First-principles data

crystal; space group; system; functional; remark; result
Cd3Hg3S5Te; Cm, no. 8; neutral S-site vacancy (V_S) (site 1 of 3), 36-site supercell; PBE0; -; "calculated largest energy gap near the Fermi level 2.375 eV; calculated ε(lowest unoccupied) − ε(highest occupied) 2.375 eV"
InAl2As2Sb; I-4m2, no. 119; -; SevenNet-l3i5 (machine-learned potential); -; "Hill shear modulus 22.12 GPa; modulus of elasticity (Hill average) 58.51 GPa; elastic modulus C11 87.86 GPa; elastic modulus C12 33.51 GPa; elastic modulus C13 43.85 GPa; elastic modulus C33 77.13 GPa"
K2MgZrSeS3; Pm, no. 6; -; PET-MAD-S 1.6 (machine-learned potential); -; bulk modulus K 48 GPa
MgZn2O3; Amm2, no. 38; Fe on the Zn site (Fe_Zn) (site 3 of 4), 1 out of 8; r2SCAN; doubtful: it includes the strain energy of another functional's geometry; substitution energy 0.88 eV
Al2ScCd; I4/mmm, no. 139; -; r2SCAN; -; calculated band gap 0.00 eV
Ba2Au3 (11-20) surface; R-3m, no. 166; 11.9 Å thick; r2SCAN+SOC; -; surface energy 0.63 J m-2
GdLuTi4Ir4; Cmmm, no. 65; -; SevenNet-0 (machine-learned potential); doubtful: it relaxed to a cell whose proportions differ from the given one's by over 8%; E_form -0.90 eV/atom
NbMoCu2Al8; P312, no. 149; neutral Al-site vacancy (V_Al) (next to 6 Al, 3 Cu and 3 Nb), 36-site supercell; PBEsol; -; average DOS within approximately ±0.4 eV of the Fermi level 0.521 states/eV per atom
RuCo4Ni (010) surface; Amm2, no. 38; 3.8 Å thick; PBEsol; -; "nearest-neighbor distance averaged over all atoms 2.342 angstrom; height difference between the highest and lowest nuclei in the film 2.430 angstrom; shortest interatomic contact 2.252 angstrom"
SrCuGe2; P21/m, no. 11; -; BLYP; -; average DOS within approximately ±0.4 eV of the Fermi level 0.335 states/eV per atom
CrMn2Si; Fm-3m; (110) surface, 3.9 Å film; PBEsol; doubtful; E_vac − E_F 4.80 eV
K2AgNiBr6; R-3, no. 148; -; r2SCAN; -; calculated band gap 0.00 eV
V3Mo2Rh; P4/mmm; (101) surface, 5.7 Å film; PBEsol; -; average DOS within approximately ±0.2 eV of the Fermi level 1.231 states/eV per atom
VRu2Zn; P4/mmm, no. 123; Hf on the vanadium site (Hf_V), 12.5% Hf substitution; vdW-DF3-opt1; -; average DOS within approximately ±0.4 eV of the Fermi level 0.748 states/eV per atom
Al3InSe4; Cm; -; LDA; doubtful: it includes the strain energy of another functional's geometry; E_form -0.63 eV/atom
ordered Mg0.5Zn0.5S (110) surface; Pmn21, no. 31; 10.1 Å thick; WC; -; electron affinity χ 3.46 eV